Calculated properties

product complex of the gas-phase protolysis Ru(C2H5)Cp(CO)2 + HCl → Ru(C2H5)Cl(CO)2 + CpH, singlet state by ωB97X-D3(BJ) -> H-C bond distance (bond that forms during the reaction) 1.10 angstrom, MBO of the H–C bond that forms in the reaction 0.91
nitrogen incorporated in place of oxygen in the amorphous Ga2O3 network, O site originally coordinated by three Ga atoms at 1.81, 1.89 and 1.90 Å by HISS (remark: a learned potential made the glass; not checked against measurements, and a related check on crystals missed; a single hole may be bound too weakly; one site in one model) -> defect correlation energy U_eff 0.23 eV